{"formula": "Cd5InHg2Zn4S12", "sg": "Cm", "case": "dopants on nearby sites", "xc": "DFT (PBEsol)", "remark": "doubtful", "calculated largest energy gap near the Fermi level [eV]": 0.280}